[r2SCAN+rVV10] SnBeCs₂Se₄ in Fddd, No. 70: size of the Be NMR quadrupolar coupling CQ = 0.068 MHz, frequency of the uppermost Be NQR line = 0.037 MHz, main component Vzz of the EFG tensor at Sn = -2.09 ×10²¹ V/m², quadrupole asymmetry parameter for tin = 0.13, main component Vzz of the EFG tensor at Se = 27.4 ×10²¹ V/m², quadrupole asymmetry parameter for selenium = 0.55
[r2SCAN+rVV10] C₂₄H₂₁F₂NO₃ in P1, No. 1: bulk modulus B = 14 GPa